Simulation summary

Q: What does HSEsol give for CdHgSeTe (space group Pmm2)?
A: The theoretical direct gap E$_g$,dir is 0.426 eV.

Q: What does revPBE0 give for Cu2HgZrS2Te2 (space group C2)?
A: The theoretical band gap E$_g$ is 1.66 eV.

Task: estimate the r2SCAN meta-GGA result for Zn$_4$CdS$_4$Te (space group I4/m).
Answer: theoretical band gap E$_g$ 0.00 eV

Task: estimate the HSE06 hybrid DFT result for Al2SSeTe (space group #1) (P1 order with 52% unlike pairs).
Answer: median optical excitation energy 6.373 eV

Q: What does DFT (PBEsol) give for Ga$_2$Te$_3$ (space group I4$_1$md)?
A: The V/N is 34.4 Å3/atom.

Task: estimate the DFT (PBEsol) result for ZnO$_2$ (space group Pa$\bar{3}$) (+2% strain applied along the [110] axis).
Answer: V/N 9.7 Å3/atom

Task: estimate the HSE06 hybrid DFT result for IrPtNi$_2$Al$_4$ (space group I4mm) (+3% strain applied along the [110] axis).
Answer: density of states within about 0.2 eV of the Fermi energy 0.295 states/eV per atom

Task: estimate the GW (G₀W₀@HSE06) result for CuAu-type In$_{0.5}$Ga$_{0.5}$As.
Answer: photon energy at which the absorption coefficient reaches 10 μm⁻¹ 2.287 eV, 589 nm reflectivity 33.70 %, index of refraction n for 589 nm light 3.738, optical constant k at λ = 589 nm 0.322, index of refraction n for 193 nm light 1.899 and optical constant k at λ = 193 nm 2.607

Q: What does HSE06 hybrid DFT give for ordered Mg$_{0.5}$Cd$_{0.5}$Te (space group Cm)?
A: The theoretical direct gap E$_g$,dir is 2.281 eV.

Task: estimate the r2SCAN meta-GGA result for Ag$_3$PS$_4$ (space group Pmn2$_1$) (-2.4% strain applied along the [010] axis).
Answer: longest S–X distance (X = first-shell neighbor) 2.065 Å and average lateral strain 1.446 %

Task: estimate the HSE06 hybrid DFT result for Ti2TaMoRh2 (space group P4mm).
Answer: V/N 15.7 Å3/atom

Task: estimate the TPSS result for CaMnO$_2$ (space group P4/mmm) (at the lattice parameters of CaFeO$_2$).
Answer: density of states within about 0.2 eV of the Fermi energy 0.293 states/eV per atom, average band velocity magnitude at E$_F$ 2.881 10⁵ m/s, DOS spin polarization near E$_F$ -45.43 % and largest single-site spin moment (m$_{max}$) 3.108 μB

Q: What does r2SCAN meta-GGA give for LaZrCo$_2$Ge$_2$ (space group P$\bar{3}$m1)?
A: The density of states within about 0.2 eV of the Fermi energy is 0.604 states/eV per atom.

Task: estimate the DFT (PBEsol) result for Cd2Pb2SSe3 (space group P3m1).
Answer: V/N 31.5 Å3/atom

Task: estimate the DFT-LDA result for C$_{16}$H$_{22}$Br$_6$F$_2$N$_2$Si (space group P$\bar{1}$).
Answer: enthalpy of formation -0.40 eV atom⁻¹

Q: What does DFT (PBEsol) give for Mn4Ni5 (space group I4/mmm) (-3% biaxial strain in the (001) plane) (remark: not the ground state)?
A: The V/N is 10.9 Å3/atom.